compound	symmetry	case	functional	remark	result
Pb₂TiSnO₆	I4/m	ε_biax = +1% in the (110) plane	SevenNet-0 (machine-learned potential)	-	strain energy 2.354 meV/atom; mean in-plane stress (negative in compression) 2.826 GPa
alpha-TeO2	P41212	-3% biaxial strain in the (100) plane	PET-OMAD-S (machine-learned potential)	-	strain energy 7.488 meV/atom; mean in-plane stress (negative in compression) -2.950 GPa
K₂PdCl₄ (potassium palladium(II) chloride)	P4/mmm	ε_biax = +2.4% in the (100) plane	PBEsol	-	strain energy 2.659 meV/atom; mean in-plane stress (negative in compression) 0.689 GPa
HfWO4	Pc	+2.4% shear strain between [001] and [010]	SevenNet-0 (machine-learned potential)	-	strain energy 0.659 meV/atom; stress in shear 0.885 GPa
GeC₃Si₆	Cm	ε_biax = +2% in the (001) plane	PET-OMat-S (machine-learned potential)	-	strain energy 8.231 meV/atom; mean in-plane stress (negative in compression) 4.518 GPa
C15 RbBi₂	-	ε_biax = -1% in the (001) plane	PBE	-	strain energy 0.006 meV/atom; mean in-plane stress (negative in compression) -0.064 GPa
LaPb2TaO6	C2/m	+1.2% biaxial strain in the (001) plane	MACE-MPA-0 (machine-learned potential)	-	strain energy 1.816 meV/atom; mean in-plane stress (negative in compression) 1.502 GPa
W₂MoO₉	Cmmm	ε_biax = -3% in the (001) plane	PBEsol	-	strain energy 42.21 meV/atom; mean in-plane stress (negative in compression) -15.40 GPa
GeSi₃	Cm	ε_biax = -1% in the (001) plane	Tersoff (force field)	-	strain energy 2.737 meV/atom; mean in-plane stress (negative in compression) -2.142 GPa
InAlN₂	R-3m	ε_biax = -0.5% in the (0001) plane	CHGNet 0.3.0+D3(BJ) (machine-learned potential)	-	strain energy 0.601 meV/atom; mean in-plane stress (negative in compression) -1.770 GPa
Sn₂SSe	Amm2	(001) in-plane biaxial strain of -1.5%, no out-of-plane cell relaxation	rev-vdW-DF2	-	strain energy 4.984 meV/atom; mean in-plane stress (negative in compression) -2.094 GPa
Zn₂GaAl₃O₈	Cm	under uniaxial strain of +3% in the [010] direction	PBEsol	-	strain energy 4.244 meV/atom; tension-positive uniaxial stress 4.600 GPa
Si₅Ge₃Sn₂	R3m	ε_biax = +1.5% in the (0001) plane	MACE-MPA-0 (machine-learned potential)	-	strain energy 4.362 meV/atom; mean in-plane stress (negative in compression) 1.915 GPa
FeNiB₂	Pmn2₁	[001], [010] shear strain component = +4.5%	PBE	-	strain energy 6.435 meV/atom; stress in shear 5.762 GPa
CoPd₃Si₄	Pm	ε_biax = +2.4% in the (001) plane	PET-MAD-S 1.6 (machine-learned potential)	-	strain energy 11.79 meV/atom; mean in-plane stress (negative in compression) 5.496 GPa
Bi3Se4	R-3m	+0.8% uniaxial strain along [11-20]	GFN1-xTB (tight binding)	-	strain energy -0.822 meV/atom; tension-positive uniaxial stress -0.876 GPa
Sn₃SSe₅	R3	(0001) in-plane biaxial strain of +1.5%, no out-of-plane cell relaxation	PBE+D3(BJ)	-	strain energy 4.478 meV/atom; mean in-plane stress (negative in compression) 1.882 GPa
CsBiO₃	Pm-3m	under uniaxial strain of -1.6% in the [001] direction	PBEsol	-	strain energy 2.609 meV/atom; tension-positive uniaxial stress -3.132 GPa
Bi₂BrICl₄	-	2D slab, both in-plane lattice constants changed by +1%	PET-OMAD-S (machine-learned potential)	-	strain energy 0.522 meV/atom; mean in-plane stress (σ_xx + σ_yy)/2 (negative in compression) 0.151 N/m
TaTiRu₂	P4/mmm	ε_biax = -3% in the (100) plane	MACE-MPA-0 (machine-learned potential)	-	strain energy 20.48 meV/atom; mean in-plane stress (negative in compression) -6.909 GPa
SiGe	Amm2	ε_biax = +2.4% in the (100) plane	LDA	-	strain energy 14.07 meV/atom; mean in-plane stress (negative in compression) 4.421 GPa
BiCl₃ (bismuth(III) chloride)	-	2D slab, both in-plane lattice constants changed by -2.4%	PBEsol+D3	-	strain energy 4.995 meV/atom; mean in-plane stress (σ_xx + σ_yy)/2 (negative in compression) -0.408 N/m
cubic double perovskite strontium chromium rhenium oxide	-	ε_biax = -1.2% in the (110) plane	SevenNet-0 (machine-learned potential)	-	strain energy 1.794 meV/atom; mean in-plane stress (negative in compression) -2.117 GPa
Zn₂SO₄	P2/c	(001) in-plane biaxial strain of +1.5%, no out-of-plane cell relaxation	MACE-MPA-0+D3(BJ) (machine-learned potential)	-	strain energy 1.649 meV/atom; mean in-plane stress (negative in compression) 1.191 GPa
WMoS2Se2	Cm	-0.75% biaxial strain in the (100) plane	PET-OMAD-S+D3(BJ) (machine-learned potential)	-	strain energy 1.678 meV/atom; mean in-plane stress (negative in compression) -2.090 GPa
ZnFe₂HfO₆	R3	[0001], [11-20] shear strain component = +2.25%	PET-OMat-S (machine-learned potential)	-	strain energy 1.015 meV/atom; stress in shear 1.276 GPa
Ni₄SiGe₃	Pm	ε_biax = -2.4% in the (100) plane	PBEsol	doubtful	strain energy 10.90 meV/atom
2H-gallium(III) antimonide	-	-1.5% strain along [0001], no Poisson relaxation	MACE-MPA-0+D3(BJ) (machine-learned potential)	-	strain energy 2.430 meV/atom; tension-positive uniaxial stress -1.857 GPa
W₅Mo	Cmmm	-3% strain along [100], no Poisson relaxation	PBE	-	strain energy 23.94 meV/atom; tension-positive uniaxial stress -16.51 GPa
Ge₅SiN₈	Pm	under uniaxial strain of +2% in the [001] direction	PBE	-	strain energy 3.354 meV/atom; tension-positive uniaxial stress 4.488 GPa
Cr₂IBr₅	-	2D slab, both in-plane lattice constants changed by +1%	PET-OMat-S (machine-learned potential)	-	strain energy 1.079 meV/atom; mean in-plane stress (σ_xx + σ_yy)/2 (negative in compression) 0.366 N/m
SrPbSn₂O₆	I-42m	under uniaxial strain of -2% in the [001] direction	PBE	-	strain energy 3.597 meV/atom; tension-positive uniaxial stress -4.202 GPa